Computed values

compound, space group, method, result
orthorhombic Mg₆Pt₂Sn, Immm, DFT (r2SCAN), N(EF) including spin-orbit coupling 0.38 per eV per atom
orthorhombic Hf₂In₃, Fdd2, DFT (r2SCAN), N(EF) including spin-orbit coupling 0.41 per eV per atom
orthorhombic Ti₃Sb₂, Pnma, DFT (r2SCAN), N(EF) including spin-orbit coupling 0.53 per eV per atom
monoclinic Rb₂Ni₂NpS₄, C2/m, DFT (r2SCAN), N(EF) including spin-orbit coupling 0.44 per eV per atom
orthorhombic Zr₆Rh₅Au, Immm, DFT (r2SCAN), N(EF) including spin-orbit coupling 0.90 per eV per atom
Mg3IrCu, Cmcm, DFT (r2SCAN), N(EF) including spin-orbit coupling 0.35 per eV per atom; cohesive energy including spin-orbit coupling 3.29 eV/atom
orthorhombic SrHf₂N₃, Immm, DFT (r2SCAN), N(EF) including spin-orbit coupling 0.28 per eV per atom
ScPTe, Pnma, DFT (r2SCAN), N(EF) including spin-orbit coupling 0.06 per eV per atom
hexagonal Ca₅ZnPb₃, P6₃/mcm, DFT (r2SCAN), N(EF) including spin-orbit coupling 0.68 per eV per atom
Ba2PuRuO6, Fm-3m, DFT (r2SCAN), N(EF) including spin-orbit coupling 0.17 per eV per atom
MgZr2Sn, P4/mmm, DFT (r2SCAN), N(EF) including spin-orbit coupling 0.81 per eV per atom
tetragonal CrThN₂, P4/mmm, DFT (r2SCAN), N(EF) including spin-orbit coupling 0.55 per eV per atom
orthorhombic AuGa, Pnma, DFT (r2SCAN), N(EF) including spin-orbit coupling 0.24 per eV per atom
tetragonal NiPt₂Zn, I4/mmm, DFT (r2SCAN), N(EF) including spin-orbit coupling 0.64 per eV per atom; cohesive energy including spin-orbit coupling 4.44 eV/atom
tetragonal SrAg₂Sb₂, I4/mmm, r2SCAN+rVV10, N(EF) including spin-orbit coupling 0.43 per eV per atom
LaFePdSb2, P21/m, DFT (r2SCAN), N(EF) including spin-orbit coupling 0.39 per eV per atom
tetragonal TaNi₇As₂, I4/mmm, DFT (r2SCAN), N(EF) including spin-orbit coupling 0.56 per eV per atom
cubic Pt₂CuZn, Fm-3m, DFT (r2SCAN), N(EF) including spin-orbit coupling 0.17 per eV per atom; cohesive energy including spin-orbit coupling 4.30 eV/atom
monoclinic LaAg₃Sn₂, C2/m, DFT (r2SCAN), N(EF) including spin-orbit coupling 0.29 per eV per atom
Pd3Bi, Pmmn, DFT (r2SCAN), N(EF) including spin-orbit coupling 0.51 per eV per atom
monoclinic Ba₂Sn₂Ge, C2/m, DFT (r2SCAN), N(EF) including spin-orbit coupling 0.43 per eV per atom
tetragonal MgIrIn, P4₂/mmc, DFT (r2SCAN), N(EF) including spin-orbit coupling 0.33 per eV per atom
monoclinic SnSb₇, Pm, r2SCAN+rVV10, N(EF) including spin-orbit coupling 0.26 per eV per atom
orthorhombic LaPdAu₂, Cmcm, DFT (r2SCAN), N(EF) including spin-orbit coupling 0.34 per eV per atom
BaCuTe2S4, I-42m, DFT (r2SCAN), N(EF) including spin-orbit coupling 0.39 per eV per atom
Ca2Pd2Pt, Immm, DFT (r2SCAN), N(EF) including spin-orbit coupling 0.27 per eV per atom
cubic ScCuSn, F-43m, DFT (r2SCAN), N(EF) including spin-orbit coupling 0.15 per eV per atom
Au3Ga2, Pnma, DFT (r2SCAN), N(EF) including spin-orbit coupling 0.24 per eV per atom
LiPd4HgP, P4/mmm, DFT (r2SCAN), N(EF) including spin-orbit coupling 0.24 per eV per atom
tetragonal Ce₂PbH₂, I4/mmm, DFT (r2SCAN), N(EF) including spin-orbit coupling 0.26 per eV per atom
hexagonal BaPt₆Ga₄, P-6m2, DFT (r2SCAN), N(EF) including spin-orbit coupling 0.43 per eV per atom
tetragonal La₂Pt₄As₃P, P-4m2, DFT (r2SCAN), N(EF) including spin-orbit coupling 0.28 per eV per atom